Calculated properties

r2SCAN run on tetragonal WCo₃Al₂ in P4/mmm finished: enthalpy of formation = -0.31 eV/atom